Relaxed structures from a DFT study of the reaction O-H* + Al2Me6 → O-Al2Me5* + CH4 (first ligand exchange) on α-cristobalite SiO2(101) with 4.9 single silanols per nm²

They can include metastable forms, forms that only their symmetry keeps from distorting, and reference structures, such as a clean host or a free molecule. Many lattices were held, and may come from another functional. Learned potentials proposed many of the starting structures, and made any amorphous part.

A slab (2 Al, 6 C, 34 H, 64 O and 32 Si atoms), relaxed in r2SCAN+rVV10 with the first 40 atoms held:
138
Lattice="12.8567 0 0 -2.0524 12.6918 0 0 0 27.5" pbc="T T F"
H 7.08 2.814 6
H 3.353 5.987 6
H -0.375 9.16 6
H 8.755 12.333 6
H 1.73 0.184 6.474
H 10.859 3.357 6.474
H 7.132 6.53 6.474
H 3.405 9.703 6.474
O 5.86 1.102 7.332
O 2.133 4.275 7.332
O 11.262 7.448 7.332
O 7.535 10.621 7.332
Si 6.589 2.542 7.355
Si 2.862 5.715 7.355
Si -0.866 8.888 7.355
Si 8.264 12.061 7.355
Si 2.254 0.294 7.843
O 9.266 0.518 7.774
Si 11.383 3.467 7.843
O 5.539 3.691 7.774
Si 7.656 6.64 7.843
O 1.812 6.864 7.774
Si 3.929 9.813 7.843
O 10.942 10.037 7.774
O 0 2.816 7.898
O 9.129 5.989 7.898
O 5.402 9.162 7.898
O 1.675 12.335 7.898
Si 5.232 0.017 8.345
O 2.383 1.84 8.29
Si 1.505 3.19 8.345
O 11.512 5.013 8.29
Si 10.634 6.363 8.345
O 7.785 8.186 8.29
Si 6.907 9.536 8.345
O 4.058 11.358 8.29
O 7.806 2.577 8.414
O 4.078 5.75 8.414
O 0.351 8.923 8.414
O 9.48 12.096 8.414
Si 9.101 1.717 8.851
O 10.408 2.669 8.867
Si 5.38 4.892 8.853
O 6.681 5.85 8.865
Si 1.653 8.068 8.853
O 2.955 9.022 8.865
Si 10.779 11.239 8.851
O -0.775 12.193 8.867
O 5.265 0.675 9.816
O 1.518 3.788 9.846
O 10.639 6.995 9.834
O 6.942 10.197 9.81
O 8.866 1.122 10.333
O 10.583 10.652 10.346
O 5.198 4.321 10.351
O 1.472 7.513 10.362
O 5.516 8.495 11.206
Si 6.268 9.928 11.242
O 1.748 11.692 11.183
Si 4.59 0.419 11.254
O 0.031 2.198 11.345
Si 0.883 3.575 11.314
O 9.264 5.307 11.295
Si 10.006 6.745 11.297
O 3.574 1.619 11.607
O -0.098 4.821 11.634
O 5.222 11.108 11.577
O 8.97 7.933 11.661
Si 9.376 1.295 11.859
Si 5.692 4.525 11.883
Si 1.97 7.731 11.889
Si 11.072 10.859 11.874
O 10.842 0.64 12.02
O 7.162 3.9 12.108
O 3.441 7.121 12.128
O -0.306 10.251 12.106
O 9.528 2.854 12.248
O 5.816 6.091 12.262
O 2.083 9.299 12.277
Si 1.233 10.671 12.334
O -1.674 12.42 12.265
O 5.744 0.403 12.387
Si 12.354 1.08 12.387
O 2.05 3.574 12.432
Si 8.711 4.242 12.396
O 11.191 6.803 12.403
Si 4.995 7.474 12.361
O 7.438 9.97 12.356
Si 5.005 12.221 12.739
O 8.337 0.516 12.827
Si 3.392 2.728 12.785
O 4.635 3.762 12.831
Si -0.34 5.95 12.767
Si 8.739 9.103 12.761
O 10.047 10.055 12.839
O 0.926 6.955 12.851
O 5.226 8.187 13.812
O 1.396 11.411 13.78
O 12.499 1.713 13.878
O 8.9 4.856 13.886
O 4.668 11.475 14.147
H 3.172 1.051 14.237
O 3.246 2.012 14.227
H 9.805 4.894 14.223
O -0.674 5.263 14.207
H 6.129 8.131 14.163
O 8.314 8.505 14.21
H 4.978 10.565 14.244
H 2.287 11.448 14.161
H -0.205 4.452 14.433
H 12.643 1.081 14.594
H -0.195 9.103 14.642
H 8.943 8.024 14.759
H -0.99 11.82 14.994
H 1.408 9.066 15.181
H 10.144 11.451 15.203
C 0.389 8.865 15.545
H 0.315 7.784 15.693
C -1.747 11.502 15.72
H 10.468 7.569 15.786
H 2.937 11.371 16.32
H 1.371 12.176 16.447
Al -1.263 9.759 16.506
H -1.814 12.278 16.493
C 10.366 8.233 16.658
H 9.314 8.519 16.766
C 2.039 11.464 16.943
Al 1.184 9.743 17.307
H 10.613 7.604 17.52
H 2.974 7.942 17.651
H 2.374 11.941 17.872
C 2.1 8.282 18.219
H 1.459 7.407 18.369
C -0.573 10.086 18.485
H -1.54 10.607 18.554
H 0.084 10.794 19.011
H -0.662 9.194 19.11
H 2.467 8.586 19.205

A slab (2 Al, 6 C, 34 H, 64 O and 32 Si atoms), relaxed in r2SCAN+rVV10 with the first 40 atoms held:
138
Lattice="12.8567 0 0 -2.0524 12.6918 0 0 0 27.5" pbc="T T F"
H 7.08 2.814 6
H 3.353 5.987 6
H -0.375 9.16 6
H 8.755 12.333 6
H 1.73 0.184 6.474
H 10.859 3.357 6.474
H 7.132 6.53 6.474
H 3.405 9.703 6.474
O 5.86 1.102 7.332
O 2.133 4.275 7.332
O 11.262 7.448 7.332
O 7.535 10.621 7.332
Si 6.589 2.542 7.355
Si 2.862 5.715 7.355
Si -0.866 8.888 7.355
Si 8.264 12.061 7.355
Si 2.254 0.294 7.843
O 9.266 0.518 7.774
Si 11.383 3.467 7.843
O 5.539 3.691 7.774
Si 7.656 6.64 7.843
O 1.812 6.864 7.774
Si 3.929 9.813 7.843
O 10.942 10.037 7.774
O 0 2.816 7.898
O 9.129 5.989 7.898
O 5.402 9.162 7.898
O 1.675 12.335 7.898
Si 5.232 0.017 8.345
O 2.383 1.84 8.29
Si 1.505 3.19 8.345
O 11.512 5.013 8.29
Si 10.634 6.363 8.345
O 7.785 8.186 8.29
Si 6.907 9.536 8.345
O 4.058 11.358 8.29
O 7.806 2.577 8.414
O 4.078 5.75 8.414
O 0.351 8.923 8.414
O 9.48 12.096 8.414
Si 9.102 1.719 8.847
Si 10.778 11.24 8.847
O 10.409 2.67 8.867
Si 5.381 4.893 8.851
O 6.68 5.852 8.863
Si 1.652 8.064 8.857
O 2.95 9.026 8.866
O -0.769 12.188 8.87
O 1.559 3.844 9.815
O 10.666 7.013 9.821
O 6.955 10.203 9.81
O 5.193 0.563 9.874
O 8.857 1.138 10.33
O 5.223 4.302 10.344
O 10.563 10.67 10.343
O 1.473 7.501 10.364
O 0.141 2.164 11.222
O 9.256 5.332 11.247
O 5.451 8.545 11.155
Si 6.261 9.945 11.236
Si 0.906 3.589 11.263
Si 10.026 6.755 11.276
Si 4.646 0.444 11.388
O -0.145 4.773 11.579
O 9.01 7.96 11.63
O 5.259 11.161 11.577
O 1.774 11.746 11.614
O 3.673 1.686 11.712
Si 9.434 1.329 11.83
O 10.909 0.684 11.915
Si 5.737 4.563 11.861
Si 1.963 7.66 11.902
Si 11.037 10.878 11.872
O 7.194 3.922 12.123
O 3.455 7.092 12.115
O -0.361 10.207 12.083
O 9.578 2.89 12.212
O 5.877 6.143 12.159
Si 12.413 1.118 12.31
Si 5.005 7.49 12.311
O 2.026 9.225 12.333
O -1.642 12.434 12.272
O 5.874 0.478 12.44
O 2.063 3.643 12.384
Si 8.749 4.269 12.371
O 11.202 6.775 12.388
O 7.406 9.921 12.376
Si 1.148 10.556 12.489
Si -0.359 5.875 12.75
O 8.454 0.544 12.843
Si 3.408 2.855 12.816
O 4.672 3.864 12.849
O 0.94 6.838 12.843
Si 8.738 9.093 12.756
O 9.985 10.123 12.837
Si 5.121 12.252 12.772
O 12.503 1.864 13.751
O 8.987 4.907 13.847
O 5.269 8.183 13.757
O -0.721 5.122 14.146
H 6.17 8.128 14.108
O 1.12 10.992 14.11
H 9.901 4.888 14.169
O 8.387 8.411 14.19
H -1.04 8.622 14.153
H 4.94 10.546 14.234
O 4.902 11.511 14.192
O 3.098 2.268 14.285
H -0.354 4.237 14.272
H -0.09 1.31 14.502
H 8.913 7.657 14.476
H 1.874 11.515 14.477
H 4.783 0.197 14.849
H 3.801 1.864 14.808
H 10.709 11.988 14.875
H 2.956 9.179 14.957
H 1.341 0.326 15.179
C -0.728 8.764 15.19
H 0.032 8.007 15.412
C -1.293 12.159 15.539
Al -0.119 10.577 15.594
H 11.257 8.533 15.818
C 4.663 0.072 15.934
H 4.341 9.221 16.032
C 3.251 9.334 15.999
H 3.776 0.624 16.269
H 5.544 0.581 16.345
H -1.687 12.408 16.53
H 2.855 8.476 16.559
Al 2.716 10.997 16.899
C 0.588 10.586 17.518
H -0.445 10.235 17.69
H 1.152 9.81 18.051
H 0.628 11.511 18.103
H 4.556 11.504 18.596
C 3.483 11.289 18.681
H 3.039 12.137 19.215
H 3.393 10.415 19.337

A slab (2 Al, 6 C, 34 H, 64 O and 32 Si atoms), relaxed in r2SCAN+rVV10 with the first 40 atoms held:
138
Lattice="12.8567 0 0 -2.0524 12.6918 0 0 0 27.5" pbc="T T F"
H 7.08 2.814 6
H 3.353 5.987 6
H -0.375 9.16 6
H 8.755 12.333 6
H 1.73 0.184 6.474
H 10.859 3.357 6.474
H 7.132 6.53 6.474
H 3.405 9.703 6.474
O 5.86 1.102 7.332
O 2.133 4.275 7.332
O 11.262 7.448 7.332
O 7.535 10.621 7.332
Si 6.589 2.542 7.355
Si 2.862 5.715 7.355
Si -0.866 8.888 7.355
Si 8.264 12.061 7.355
Si 2.254 0.294 7.843
O 9.266 0.518 7.774
Si 11.383 3.467 7.843
O 5.539 3.691 7.774
Si 7.656 6.64 7.843
O 1.812 6.864 7.774
Si 3.929 9.813 7.843
O 10.942 10.037 7.774
O 0 2.816 7.898
O 9.129 5.989 7.898
O 5.402 9.162 7.898
O 1.675 12.335 7.898
Si 5.232 0.017 8.345
O 2.383 1.84 8.29
Si 1.505 3.19 8.345
O 11.512 5.013 8.29
Si 10.634 6.363 8.345
O 7.785 8.186 8.29
Si 6.907 9.536 8.345
O 4.058 11.358 8.29
O 7.806 2.577 8.414
O 4.078 5.75 8.414
O 0.351 8.923 8.414
O 9.48 12.096 8.414
Si 5.383 4.894 8.846
Si 1.651 8.062 8.849
Si 9.101 1.718 8.854
O 10.409 2.668 8.868
O 6.68 5.855 8.864
O 2.949 9.025 8.868
Si 10.784 11.238 8.856
O -0.772 12.196 8.868
O 5.21 0.681 9.812
O 1.533 3.808 9.838
O 10.66 7.014 9.821
O 6.919 10.191 9.82
O 5.228 4.295 10.335
O 1.463 7.448 10.332
O 8.862 1.153 10.352
O 10.636 10.662 10.365
Si 4.569 0.513 11.274
O 0.022 2.223 11.292
Si 0.861 3.608 11.29
O 9.23 5.365 11.266
Si 10.002 6.789 11.273
O 5.426 8.603 11.274
Si 6.247 9.995 11.272
O 1.734 11.779 11.335
O 3.57 1.725 11.62
O -0.13 4.849 11.588
O 8.986 8.002 11.6
O 5.252 11.231 11.585
Si 9.388 1.359 11.871
Si 5.717 4.585 11.852
Si 1.959 7.679 11.856
Si 11.068 10.904 11.91
O 10.844 0.695 12.031
O 5.858 6.164 12.134
O 3.427 7.075 12.115
O 2.073 9.271 12.135
O 9.542 2.922 12.242
O 7.169 3.947 12.153
O -0.311 10.312 12.236
O 5.774 0.547 12.343
O -1.678 12.472 12.263
Si 12.36 1.137 12.377
O 2.001 3.617 12.44
Si 8.721 4.307 12.393
O 11.169 6.828 12.397
Si 4.968 7.492 12.368
O 7.423 9.998 12.382
Si 1.254 10.628 12.352
Si -0.37 5.955 12.75
Si 8.736 9.124 12.746
Si 5.009 12.345 12.735
Si 3.386 2.853 12.785
O 4.628 3.887 12.814
O 0.905 6.949 12.839
O 10.011 10.12 12.848
O 8.358 0.606 12.88
O 12.502 1.812 13.845
O 8.963 4.956 13.866
O 5.153 8.059 13.872
O 1.631 11.159 13.895
H 2.595 11.308 14.044
O 4.533 11.603 14.103
O 3.255 2.174 14.247
H 9.88 4.935 14.182
O -0.73 5.221 14.158
H 6.059 8.191 14.183
O 8.376 8.41 14.162
H -0.28 4.391 14.356
H 8.78 7.557 14.355
H 0.035 1.254 14.538
H 4.042 2.227 14.806
H -0.402 8.779 14.855
H 5.054 11.617 14.921
H 5.94 1.58 15.008
H -1.635 11.876 14.965
H 1.659 0.483 15.055
C -0.78 12.265 15.53
H 1.145 8.398 15.608
Al 0.696 10.962 15.62
C 0.27 9.053 15.68
C 6.052 1.861 16.064
H 6.912 2.542 16.096
H 6.471 12.153 16.063
H 2.391 12.647 16.195
H 5.187 2.467 16.37
H 3.106 10.995 16.542
H -1.143 12.533 16.53
H -0.254 8.78 16.604
H 5.558 10.739 16.636
C 2.254 11.669 16.678
C 5.78 11.795 16.841
Al 6.303 0.308 17.272
H 1.997 11.778 17.733
H 6.389 11.768 17.754
C 5.96 0.554 19.182
H 5.023 1.08 19.393
H 6.761 1.145 19.645
H 3.873 12.294 19.723

A slab (2 Al, 6 C, 34 H, 64 O and 32 Si atoms), relaxed in r2SCAN+rVV10 with the first 40 atoms held:
138
Lattice="12.8567 0 0 -2.0524 12.6918 0 0 0 27.5" pbc="T T F"
H 7.08 2.814 6
H 3.353 5.987 6
H -0.375 9.16 6
H 8.755 12.333 6
H 1.73 0.184 6.474
H 10.859 3.357 6.474
H 7.132 6.53 6.474
H 3.405 9.703 6.474
O 5.86 1.102 7.332
O 2.133 4.275 7.332
O 11.262 7.448 7.332
O 7.535 10.621 7.332
Si 6.589 2.542 7.355
Si 2.862 5.715 7.355
Si -0.866 8.888 7.355
Si 8.264 12.061 7.355
Si 2.254 0.294 7.843
O 9.266 0.518 7.774
Si 11.383 3.467 7.843
O 5.539 3.691 7.774
Si 7.656 6.64 7.843
O 1.812 6.864 7.774
Si 3.929 9.813 7.843
O 10.942 10.037 7.774
O 0 2.816 7.898
O 9.129 5.989 7.898
O 5.402 9.162 7.898
O 1.675 12.335 7.898
Si 5.232 0.017 8.345
O 2.383 1.84 8.29
Si 1.505 3.19 8.345
O 11.512 5.013 8.29
Si 10.634 6.363 8.345
O 7.785 8.186 8.29
Si 6.907 9.536 8.345
O 4.058 11.358 8.29
O 7.806 2.577 8.414
O 4.078 5.75 8.414
O 0.351 8.923 8.414
O 9.48 12.096 8.414
Si 9.105 1.72 8.848
Si 5.382 4.897 8.85
Si 10.77 11.236 8.849
O 10.411 2.671 8.87
O 6.684 5.851 8.865
Si 1.65 8.064 8.859
O 2.955 9.019 8.866
O -0.774 12.183 8.87
O 1.551 3.786 9.846
O 10.684 7.005 9.821
O 6.953 10.194 9.816
O 5.247 0.614 9.853
O 8.883 1.147 10.344
O 10.46 10.665 10.324
O 5.221 4.347 10.36
O 1.471 7.479 10.355
O 9.339 5.224 11.194
O 5.54 8.449 11.167
Si 4.616 0.338 11.32
O 0.181 2.051 11.273
Si 0.934 3.485 11.307
Si 10.055 6.676 11.263
Si 6.322 9.862 11.252
O 1.788 11.62 11.294
O 8.971 7.813 11.636
O 3.641 1.561 11.718
O -0.112 4.666 11.662
O 5.27 11.023 11.657
O -0.33 10.096 11.795
Si 11.06 10.751 11.821
Si 9.451 1.296 11.852
Si 5.745 4.547 11.88
Si 1.955 7.667 11.893
O 10.915 0.647 11.971
O 7.216 3.924 12.094
O 3.452 7.082 12.101
O 9.567 2.838 12.31
O 5.847 6.103 12.312
Si 4.99 7.47 12.344
O 2.035 9.216 12.323
O -1.668 12.286 12.328
O 5.817 0.333 12.426
Si 12.446 1.001 12.363
O 2.098 3.515 12.431
Si 8.772 4.243 12.361
O 11.223 6.71 12.379
O 7.487 9.866 12.37
Si 1.125 10.565 12.353
Si 5.106 12.205 12.731
O 8.43 0.485 12.821
Si 3.462 2.736 12.82
O 4.714 3.76 12.833
Si -0.331 5.831 12.768
O 0.954 6.809 12.836
Si 8.779 8.967 12.756
O 10.086 9.916 12.816
O 12.574 1.723 13.812
O 8.992 4.973 13.802
O 5.2 8.263 13.768
O 1.035 11.212 13.785
H 9.896 4.931 14.152
O -0.708 5.151 14.2
H 6.087 8.173 14.152
O 8.397 8.283 14.184
H 4.948 10.457 14.152
O 4.938 11.433 14.215
O 3.334 2.129 14.319
H 8.719 7.385 14.334
H -0.311 4.292 14.39
H 9.136 11.75 14.375
H 0.089 1.213 14.548
H 6.47 1.779 14.756
H 4.045 2.363 14.922
H 7.647 11.037 15.024
C 8.431 11.771 15.204
H 10.04 0.072 15.285
H 2.215 12.473 15.425
Al 0.558 11.121 15.463
H 1.7 0.816 15.578
H 8.017 1.695 15.583
H -1.679 12.294 15.574
C 6.962 1.412 15.667
H 0.962 8.572 15.686
H -0.746 8.962 15.836
H 2.624 10.723 15.881
Al 4.602 12.191 16.001
C -0.689 12.545 15.98
C 0.262 9.3 16.112
H 8.947 11.518 16.131
C 2.632 11.782 16.163
H 6.551 1.998 16.501
H 5.68 10.025 16.905
H -0.824 12.661 17.06
H 0.327 9.212 17.203
C 5.65 11.077 17.22
H 2.288 11.953 17.183
H 6.687 11.396 17.349
H 5.191 11.077 18.216

A slab (2 Al, 6 C, 34 H, 64 O and 32 Si atoms), relaxed in r2SCAN+rVV10 with the first 40 atoms held:
138
Lattice="12.8567 0 0 -2.0524 12.6918 0 0 0 27.5" pbc="T T F"
H 7.08 2.814 6
H 3.353 5.987 6
H -0.375 9.16 6
H 8.755 12.333 6
H 1.73 0.184 6.474
H 10.859 3.357 6.474
H 7.132 6.53 6.474
H 3.405 9.703 6.474
O 5.86 1.102 7.332
O 2.133 4.275 7.332
O 11.262 7.448 7.332
O 7.535 10.621 7.332
Si 6.589 2.542 7.355
Si 2.862 5.715 7.355
Si -0.866 8.888 7.355
Si 8.264 12.061 7.355
Si 2.254 0.295 7.843
O 9.267 0.518 7.773
Si 11.383 3.467 7.843
O 5.539 3.691 7.773
Si 7.656 6.64 7.843
O 1.812 6.864 7.773
Si 3.929 9.813 7.843
O 10.941 10.037 7.773
O 0 2.816 7.898
O 9.129 5.989 7.898
O 5.402 9.162 7.898
O 1.675 12.335 7.898
Si 5.232 0.017 8.345
O 2.383 1.84 8.29
Si 1.505 3.19 8.345
O 11.512 5.013 8.29
Si 10.634 6.363 8.345
O 7.785 8.186 8.29
Si 6.907 9.536 8.345
O 4.058 11.358 8.29
O 7.806 2.577 8.414
O 4.078 5.75 8.414
O 0.351 8.923 8.414
O 9.481 12.096 8.414
Si 1.646 8.064 8.846
Si 10.783 11.241 8.85
Si 9.105 1.72 8.857
O 10.409 2.674 8.865
Si 5.376 4.893 8.856
O 6.681 5.845 8.866
O 2.954 9.015 8.869
O -0.772 12.195 8.865
O 5.258 0.658 9.826
O 1.559 3.837 9.816
O 10.647 6.988 9.835
O 6.935 10.138 9.843
O 1.396 7.476 10.328
O 8.916 1.158 10.361
O 5.163 4.338 10.36
O 10.602 10.675 10.351
O 0.087 2.144 11.181
Si 0.867 3.563 11.238
O 1.81 11.636 11.234
Si 4.609 0.383 11.273
O 9.196 5.324 11.261
Si 9.994 6.735 11.287
O 5.506 8.472 11.3
Si 6.295 9.887 11.302
O -0.168 4.759 11.55
O 3.564 1.561 11.631
O 8.994 7.951 11.645
O 5.279 11.101 11.626
Si 1.911 7.64 11.849
Si 9.397 1.355 11.899
Si 5.641 4.512 11.9
Si 11.094 10.893 11.878
O 3.378 6.99 11.999
O 10.879 0.756 12.122
O 7.115 3.894 12.096
O -0.293 10.269 12.112
Si 12.425 1.137 12.349
O 9.496 2.916 12.308
O 5.744 6.063 12.348
O 2.06 9.199 12.254
O -1.639 12.457 12.268
O 5.775 0.407 12.395
O 2.013 3.574 12.379
Si 8.648 4.29 12.392
O 11.163 6.722 12.407
Si 4.885 7.433 12.378
O 7.45 9.898 12.434
Si 1.263 10.6 12.359
Si -0.377 5.843 12.734
O 8.364 0.542 12.844
Si 3.326 2.708 12.754
O 4.603 3.694 12.838
O 0.886 6.856 12.824
Si 8.809 9.086 12.793
O 10.039 10.132 12.829
Si 5.042 12.235 12.76
O -0.204 1.875 13.79
O 4.975 8.183 13.819
O 1.486 11.259 13.836
O 8.77 4.988 13.857
H 0.695 1.817 14.148
O -0.635 5.074 14.14
O 2.943 2.025 14.183
H -0.436 4.127 14.172
H 2.398 11.268 14.165
O 4.68 11.527 14.183
H 9.633 5.002 14.291
H 8.366 7.541 14.349
O 8.736 8.428 14.271
H 3.386 1.206 14.43
H 5.126 10.694 14.381
H 4.323 7.951 14.496
H -0.472 8.17 14.616
H 2.538 8.819 14.877
H -0.459 9.911 14.917
H 10.96 9.038 15.132
C -0.814 8.947 15.307
H 2.107 7.22 15.509
C 2.31 8.259 15.792
H 11.268 5.792 16.27
H 9.631 6.466 16.279
H 3.196 8.28 16.44
H 0.649 11.707 16.524
Al 0.78 9.144 16.664
C 10.576 6.425 16.834
Al 11.274 8.223 17.137
C 0.966 10.991 17.29
H 9.282 9.789 17.382
H 2.005 11.238 17.541
H 10.357 5.915 17.778
C 10.198 9.629 17.963
H 10.711 10.595 18.022
H 0.519 6.857 18.091
H 0.369 11.202 18.183
C 0.215 7.892 18.273
H 1.066 8.392 18.759
H 9.882 9.372 18.981
H -0.512 7.875 19.098

A slab (2 Al, 6 C, 34 H, 64 O and 32 Si atoms), relaxed in r2SCAN+rVV10 with the first 40 atoms held:
138
Lattice="12.8567 0 0 -2.0524 12.6918 0 0 0 27.5" pbc="T T F"
H 7.08 2.814 6
H 3.353 5.987 6
H -0.375 9.16 6
H 8.755 12.333 6
H 1.73 0.184 6.474
H 10.859 3.357 6.474
H 7.132 6.53 6.474
H 3.405 9.703 6.474
O 5.86 1.102 7.332
O 2.133 4.275 7.332
O 11.262 7.448 7.332
O 7.535 10.621 7.332
Si 6.589 2.542 7.355
Si 2.862 5.715 7.355
Si -0.866 8.888 7.355
Si 8.264 12.061 7.355
Si 2.254 0.295 7.843
O 9.267 0.518 7.773
Si 11.383 3.467 7.843
O 5.539 3.691 7.773
Si 7.656 6.64 7.843
O 1.812 6.864 7.773
Si 3.929 9.813 7.843
O 10.941 10.037 7.773
O 0 2.816 7.898
O 9.129 5.989 7.898
O 5.402 9.162 7.898
O 1.675 12.335 7.898
Si 5.232 0.017 8.345
O 2.383 1.84 8.29
Si 1.505 3.19 8.345
O 11.512 5.013 8.29
Si 10.634 6.363 8.345
O 7.785 8.186 8.29
Si 6.907 9.536 8.345
O 4.058 11.358 8.29
O 7.806 2.577 8.414
O 4.078 5.75 8.414
O 0.351 8.923 8.414
O 9.481 12.096 8.414
Si 9.102 1.719 8.854
O 10.409 2.67 8.866
Si 5.38 4.893 8.853
O 6.682 5.849 8.865
Si 1.65 8.066 8.854
O 2.954 9.02 8.866
Si 10.779 11.239 8.851
O -0.774 12.193 8.867
O 5.256 0.671 9.817
O 1.517 3.791 9.845
O 10.681 7.002 9.822
O 6.936 10.17 9.829
O 8.872 1.156 10.35
O 10.575 10.66 10.348
O 5.191 4.329 10.353
O 1.45 7.502 10.356
O 9.249 5.296 11.213
O 5.472 8.497 11.227
O 1.735 11.683 11.184
Si 4.579 0.41 11.252
O 0.039 2.18 11.322
Si 0.878 3.567 11.309
Si 10.005 6.729 11.254
Si 6.267 9.91 11.269
O 3.56 1.609 11.604
O -0.113 4.805 11.634
O 8.96 7.921 11.566
O 5.25 11.113 11.614
Si 9.365 1.329 11.883
Si 5.671 4.534 11.888
Si 1.932 7.714 11.889
Si 11.044 10.852 11.884
O 10.831 0.685 12.056
O 7.15 3.93 12.115
O 3.4 7.092 12.121
O -0.329 10.257 12.117
O 9.506 2.888 12.298
O 5.786 6.098 12.282
O 2.057 9.283 12.266
Si 1.218 10.66 12.333
O -1.71 12.411 12.297
O 5.738 0.404 12.377
Si 12.355 1.096 12.4
O 2.042 3.569 12.429
Si 8.699 4.284 12.364
O 11.15 6.771 12.395
Si 4.944 7.472 12.373
O 7.425 9.899 12.402
Si 8.746 9.025 12.734
O 8.322 0.546 12.842
Si 3.38 2.718 12.782
O 4.626 3.75 12.83
Si -0.373 5.931 12.768
O 10.012 10.034 12.829
Si 5 12.237 12.757
O 0.881 6.951 12.854
O 8.916 5.022 13.808
O 5.138 8.179 13.831
O 1.408 11.391 13.778
O 12.526 1.759 13.872
O 8.464 8.251 14.141
H 3.153 1.039 14.234
O 3.233 2.001 14.223
H 9.811 4.958 14.176
O -0.723 5.232 14.198
H 8.652 7.301 14.152
H 6.018 8.104 14.223
H 2.288 11.337 14.181
O 4.637 11.527 14.174
H 4.976 10.639 14.341
H -0.272 4.408 14.416
H 0.025 1.195 14.574
H -0.729 9.365 14.65
H -0.96 12.108 14.752
H 10.831 8.469 15.257
H -0.373 7.931 15.607
C -1.022 8.81 15.556
H 2.105 9.505 15.649
C -0.925 12.135 15.847
H 1.711 0.324 16.143
H -1.946 12.265 16.227
Al -0.119 10.461 16.513
C 1.796 10.041 16.554
H 2.431 10.931 16.637
H 9.082 10.665 16.689
H 8.41 9.045 16.75
C 9.09 9.733 17.264
H 2.053 9.391 17.398
Al 10.87 8.945 17.45
H 10.629 6.402 17.714
H 8.639 9.956 18.238
H -0.641 6.91 18.285
C 11.157 7.192 18.261
C -0.724 10.261 18.55
H -0.328 11.287 18.58
H -0.015 9.637 19.099
H -1.621 10.366 19.178
H 10.79 7.154 19.293

A slab (2 Al, 6 C, 34 H, 64 O and 32 Si atoms), relaxed in r2SCAN+rVV10 with the first 40 atoms held:
138
Lattice="12.8567 0 0 -2.0524 12.6918 0 0 0 27.5" pbc="T T F"
H 7.08 2.814 6
H 3.353 5.987 6
H -0.375 9.16 6
H 8.755 12.333 6
H 1.73 0.184 6.474
H 10.859 3.357 6.474
H 7.132 6.53 6.474
H 3.405 9.703 6.474
O 5.86 1.102 7.332
O 2.133 4.275 7.332
O 11.262 7.448 7.332
O 7.535 10.621 7.332
Si 6.589 2.542 7.355
Si 2.862 5.715 7.355
Si -0.866 8.888 7.355
Si 8.264 12.061 7.355
Si 2.254 0.295 7.843
O 9.267 0.518 7.773
Si 11.383 3.467 7.843
O 5.539 3.691 7.773
Si 7.656 6.64 7.843
O 1.812 6.864 7.773
Si 3.929 9.813 7.843
O 10.941 10.037 7.773
O 0 2.816 7.898
O 9.129 5.989 7.898
O 5.402 9.162 7.898
O 1.675 12.335 7.898
Si 5.232 0.017 8.345
O 2.383 1.84 8.29
Si 1.505 3.19 8.345
O 11.512 5.013 8.29
Si 10.634 6.363 8.345
O 7.785 8.186 8.29
Si 6.907 9.536 8.345
O 4.058 11.358 8.29
O 7.806 2.577 8.414
O 4.078 5.75 8.414
O 0.351 8.923 8.414
O 9.481 12.096 8.414
Si 9.108 1.719 8.849
O 10.407 2.678 8.866
Si 5.38 4.893 8.857
O 6.681 5.85 8.865
Si 1.651 8.064 8.853
O 2.953 9.021 8.866
Si 10.779 11.238 8.853
O -0.774 12.193 8.866
O 5.226 0.648 9.835
O 1.518 3.845 9.815
O 10.649 7.014 9.821
O 6.929 10.178 9.823
O 8.928 1.128 10.342
O 1.458 7.479 10.347
O 10.573 10.66 10.347
O 5.211 4.326 10.364
O 0.066 2.178 11.235
O 9.179 5.366 11.235
O 5.451 8.522 11.228
Si 4.566 0.429 11.292
Si 0.838 3.603 11.251
Si 9.969 6.782 11.26
Si 6.242 9.935 11.256
O 1.724 11.707 11.298
O 3.568 1.65 11.64
O -0.191 4.807 11.575
O 8.955 7.991 11.597
O 5.221 11.146 11.577
Si 9.402 1.355 11.874
Si 5.668 4.55 11.906
Si 1.926 7.697 11.884
Si 11.054 10.873 11.88
O 3.398 7.088 12.137
O -0.342 10.235 12.112
O 10.871 0.756 12.152
O 9.509 2.927 12.225
O 7.138 3.943 12.192
O 2.044 9.264 12.245
O -1.665 12.44 12.242
O 5.786 6.119 12.27
O 5.746 0.441 12.406
Si 12.423 1.131 12.378
O 2.001 3.648 12.369
Si 8.695 4.311 12.373
O 11.127 6.797 12.392
Si 4.94 7.488 12.377
O 7.393 9.964 12.394
Si 1.195 10.631 12.399
Si -0.408 5.925 12.73
Si 8.721 9.112 12.748
Si 5.018 12.262 12.732
O 8.339 0.574 12.813
Si 3.318 2.796 12.766
O 4.606 3.772 12.845
O 0.869 6.91 12.828
O 9.99 10.11 12.834
O -0.188 1.809 13.839
O 8.988 4.962 13.842
O 5.161 8.197 13.83
O 1.343 11.246 13.892
H 9.924 4.976 14.105
O -0.779 5.194 14.142
H 0.723 1.768 14.171
O 2.904 2.158 14.198
H 6.05 8.108 14.202
O 8.368 8.4 14.169
H 2.236 11.371 14.238
O 4.741 11.553 14.171
H -0.36 4.346 14.332
H 5.032 10.639 14.281
H 8.832 7.589 14.401
H 3.55 1.664 14.726
H 8.359 2.93 15.028
H 5.351 1.053 15.06
H 8.033 1.273 15.161
H 6.66 5.353 15.191
H 5.444 4.119 15.479
C 8.305 2.136 15.787
C 6.191 4.747 15.976
C 5.165 1.095 16.14
H 9.326 1.948 16.134
H 4.611 0.194 16.423
H 4.538 1.966 16.362
H 5.64 5.44 16.624
Al 7.56 3.743 16.95
H 9.754 5.073 16.923
Al 6.896 1.256 17.076
H 5.99 11.666 17.181
C 9.15 4.592 17.702
C 5.747 12.44 17.918
H 9.807 3.882 18.217
H 8.742 0.042 18.393
H 8.896 5.376 18.425
C 6.67 2.714 18.603
H 5.134 11.96 18.689
H 6.234 3.709 18.776
H 5.825 2.066 18.879
H 7.441 2.566 19.364
